Os3(CO)10H2(s) (molecular crystal, space group P-1, Z = 2 in the primitive cell) was studied in rev-vdW-DF2, where its shortest intermolecular Os-O contact equals 3.77 Å.